Computed values

Formula & Theory & Remark & E_th (thermochemical, 0 K) [eV] \\
\hline
the gas-phase dissociative ionization e⁻ + SiCl2(OEt) → SiCl(OEt) + Cl⁺ + 2 e⁻ & r2SCAN-D4//ωB97X-D3(BJ) & not checked against measurements & 16.03 \\
gas-phase dissociative ionization e⁻ + PHMe2 → PMe2⁺ + H + 2 e⁻ & B2GP-PLYP-D3(BJ)//ωB97X-D3(BJ) & not checked against measurements & 11.20 \\
dissociative electron capture by gaseous RuHF to give RuF + H⁻ & r2SCAN-D4//ωB97X-D3(BJ) & not checked against measurements; a ground state's spin is unsure & 2.18 \\
gas-phase dissociative ionization e⁻ + Zr(NHMe)4 → Zr(NHMe)3 + NHMe⁺ (rearranged) + 2 e⁻ & ωB97M-V//ωB97X-D3(BJ) & not checked against measurements & 9.89 \\